Calculated properties

* C15H12N6OPbS2 (No. 2): HSE06 calculated E_gap 3.21 eV
* MnPd3O6 (No. 65): r2SCAN+U elastic constant C44 29.7 GPa, elastic constant C55 60.9 GPa, elastic constant C66 101 GPa